DFT results

compound & symmetry & system & method & formation energy [eV] \\
\hline
Al3GaSb3As & R3m & neutral Al on the As site (AlAs), 32-atom host supercell, chemical potentials taken from the elemental phases & DFT-r2SCAN & 3.1 \\